Calculated properties

* HfZrCu2Ga2 in Pmc2_1, #26: r2SCAN average volume per atom 16.1 Å^3/atom
* NaCu3Sb2 in C2/m, #12: r2SCAN average volume per atom 20.2 Å^3/atom
* Hg7Cd4PdTe8S4 in P1, #1: r2SCAN+rVV10 average volume per atom 30.6 Å^3/atom
* Pb3Fe2Te2O12 in Cc, #9: HSE06 average volume per atom 13.6 Å^3/atom
* Zn2BeO3 in Cc, #9: r2SCAN+rVV10 average volume per atom 9.8 Å^3/atom
* La3Pt2Cu in Pnma: r2SCAN+rVV10 average volume per atom 25.2 Å^3/atom
* Cu8TlAl27As18Se18 in P-4m2, #115: HSEsol average volume per atom 22.3 Å^3/atom
* Sr2SnBi2 in Immm, #71: r2SCAN average volume per atom 34.8 Å^3/atom
* Ru3Ge7 in Im-3m, #229: r2SCAN average volume per atom 16.4 Å^3/atom
* NaC5H2O5N3·2H2O in P-1: HSE06 average volume per atom 12.5 Å^3/atom
* Mg3CdS4 in P-43m, #215: r2SCAN average volume per atom 23.3 Å^3/atom
* Sc3Mg4Al in Immm, #71: r2SCAN average volume per atom 22.0 Å^3/atom